Computed values

We ran r2SCAN on interstitial H near the orthorhombic Hf0.5Zr0.5O2(100)/amorphous Al2O3 interface (1.4 Å into the orthorhombic Hf0.5Zr0.5O2 from interface 1, bonded to 1 O + 1 Zr at charge +1, bonded to 2 Hf + 1 Zr at charge -2) (remark: one site in one model; the same calculation in HSE06 missed its lab check) and found that its transition level above valence band of orthorhombic Hf0.5Zr0.5O2 (+1/-1) is 3.19 eV.

We ran r2SCAN on interstitial O near the orthorhombic Hf0.5Zr0.5O2(100)/amorphous SiO2 interface (1.6 Å into the orthorhombic Hf0.5Zr0.5O2 from interface 2, bonded to 2 Hf + 1 O + 1 Zr at charge +2, bonded to 1 Hf + 2 Zr at charge -2) (remark: one site in one model; the same calculation in HSE06 missed its lab check) and found that its transition level above valence band of orthorhombic Hf0.5Zr0.5O2 (+1/0) is 0.36 eV.